Within r²SCAN+rVV10, Ta$_2$CrTe$_2$Se$_4$ (Pc) is found to have an elastic tensor component C$_{11}$ of 43.4 GPa, an elastic tensor component C$_{12}$ of 8.7 GPa, an elastic tensor component C$_{13}$ of 10.7 GPa, an elastic tensor component C$_{22}$ of 123 GPa, an elastic tensor component C$_{23}$ of 52.3 GPa and an elastic tensor component C$_{33}$ of 123 GPa.